Within HSE06, Mn substituting for Zr in baddeleyite (ZrO2) (total magnetization (μB): 4 for q = -1, 5 for q = -2) (remark: other motions may carry the capture; the host also self-traps holes; such barriers missed their lab check, and real ones can be far lower) is found to have a Marcus-theory energy barrier to hole capture, initial charge -2 of 0.25 eV.

Within r2SCAN on HSE06 geometries, a complex of Si substituting for As and Si substituting for As in zincblende GaAs (charge -1, spin 1/2, about C2v symmetry, nucleus: Ga with 1 Si at 2.41 Å and 3 As at 2.46 to 2.49 Å, 2.41 Å from the atom with the most spin, mean of 2 alike) (remark: probably depends on the cell's size; the isotropic part lacks core polarization; in a test radical the isotropic part was over 25% off the all-electron value) is found to have an isotropic hf interaction constant a of ⁶⁹Ga of 49.9 MHz and a ⁶⁹Ga anisotropic hyperfine parameter b (A∥ = a + 2b) of 13.2 MHz.

Within LAK on r2SCAN geometries, an In atom (neighbours O at 2.13, 2.14, 2.14, 2.17 and 2.21 Å; nearest metal In at 3.00 Å; 2.62 Å from the defect) at an O vacancy holding one H (charge 0; as H on metal; the missing O was bonded to 3 In; nearest metals Ga at 2.0 Å, In at 2.3 Å, In at 2.3 Å, In at 2.6 Å and In at 3.7 Å) in non-crystalline In–Ga–Zn oxide with [In]:[Ga]:[Zn] = 4:1:1 (remark: a learned potential made the glass; the structure isn't a minimum in HSE06; it may ionize in a larger cell; this form is never the stable one in HSE06) is found to have a s-orbital spin population in the atom's PAW sphere of 0.002 electrons, a p-orbital spin population in the atom's PAW sphere of 0.004 electrons and an atomic d spin population ρ_d within the PAW radius of 0.003 electrons.

An H that isn't a hydroxyl's at an O vacancy holding one H (charge 0; with one electron trapped on metals) in amorphous Ga-Zn-O with Ga:Zn = 1:1 was studied in r²SCAN (remark: not checked against measurements; a learned potential made the glass; such forms are almost never the stable ones; some sites may ionize in a larger cell; some sites aren't minima in HSE06), where its isotropic ¹H hyperfine coupling, mean over the 12 sites where it's bonded to 1 Ga and 1 Zn equals 71 MHz and its ¹H Fermi-contact hyperfine coupling, mean of the 9 sites with 2 bonded Zn equals 59 MHz.

Within TASK, interstitial oxygen near the interfaces of a ZrO2/SiO2 bilayer dielectric on Si(001) (in a-SiO2 at a distance of 0.9 Å from interface 1, where the upper Si(001) surface meets SiO2, attached to 2 Si when q = +1 and 2 Si when q = -2) (remark: one site in one model; its rebonding leaves an atom further out short of a bond; the defect moves or rebonds away from this site; not converged with the cell's size; the same calculation in HSE06 missed its lab check) is found to have a U_eff (q = 0) of 0.79 eV.

An O atom (bonded to 3 In; 3.32 Å from the defect) at an O vacancy (charge +2; the missing O was bonded to 2 In and 2 Zn; nearest metals Zn at 2.2 Å, In at 2.3 Å, In at 2.5 Å, Zn at 2.5 Å and In at 3.4 Å) in non-crystalline In–Ga–Zn oxide with [In]:[Ga]:[Zn] = 10:1:1 was studied in HSE06 on r2SCAN geometries (remark: such values missed their lab check; a learned potential made the glass), where its ¹⁷O quadrupolar coupling constant C_Q equals 4.84 MHz.

A free-standing 0.67 nm thick (100) film of NbP (space group I41md, No. 109) (slab of 4 atomic layers, ordered H adlayer (2.6 atoms/nm²) on the top surface) was studied in r²SCAN, where its Fermi-level DOS normalized per conductor atom equals 0.529 states/(eV atom).

Within LC-ωPBE-D3(BJ)/SMD//B3LYP-D4, aqueous OH⁻ cleavage of the Si-Sb bond of the SiF3-SbH2 cluster, a model of antimony-doped silicon (microsolvated by 3 extra waters, 1 mol/L etchant, associative route) (remark: this method missed its lab check) is found to have a ΔG of the product complex vs. separated reactants (25 °C) of -142.9 kJ/mol.

The ligand transfer F* + GeCl4 → Cl* + GeFCl3, which hands Cl to a top Al atom (originally bonded to 4 F and 2 O) on amorphous AlOF (1.39 nm² surface cell) was studied in RPBE//r2SCAN+rVV10 (remark: r2SCAN+rVV10 missed its lab check on barriers; one site of one small amorphous model; the starting site has a lower form), where its intrinsic activation energy (relative to the adsorbed reactant) equals 1.42 eV, its saddle-point energy relative to the separated reactants equals 1.81 eV, its reverse barrier from the adsorbed products equals 1.28 eV and its overall activation energy with desorption included, taken as the largest climb from any state to a later one equals 1.81 eV.

gaseous InCl2(NEtMe) (name: dichloro(ethylmethylamido)indium) was studied in G0W0@ωB97X-D3(BJ)//ωB97X-D3(BJ) (remark: not checked against measurements), where its binding energy of the occupied level numbered 2 from the HOMO, degenerate sets counted once equals 11.3 eV, its binding energy of the occupied level numbered 3 from the HOMO, degenerate sets counted once equals 11.3 eV, its binding energy of the occupied level numbered 4 from the HOMO, degenerate sets counted once equals 11.5 eV, its binding energy of the occupied level numbered 5 from the HOMO, degenerate sets counted once equals 11.9 eV, its binding energy of the occupied level numbered 6 from the HOMO, degenerate sets counted once equals 12.2 eV and its binding energy of the occupied level numbered 7 from the HOMO, degenerate sets counted once equals 12.3 eV.

The band of the bend of OH bonded to Si (one mode per cell) at the reacting site before the step Mg-O-H* + Hf(NMe2)4 → Mg-O-Hf(NMe2)3* + HNMe2 (earlier: MgCp2 binds at O-H and loses Cp as CpH, then H2O replaces the grafted group's Cp with OH, releasing CpH) on hydroxylated (101) face of α-cristobalite SiO2 with 4.9 OH nm⁻² present as single silanols (cell area 1.6 nm²) was studied in GGA-PBEsol (remark: not checked against measurements; other bonds also changed, which the equation doesn't show; rough, from few k-points), where its infrared band strength per cell, summed over the two in-plane axes equals 48 km/mol.

Within RPBE//rev-vdW-DF2, the reaction SiH4* → SiH3* + H* on Ir(111) precovered with 1.9 acac per nm² (1.61 nm² cell, acac: acetylacetonate) (remark: a bond is so stretched that an adsorbate may be little more than its pieces; the path may rise further; only an estimate, as no saddle converged) is found to have a reverse activation barrier from the separately adsorbed products of 2.05 eV.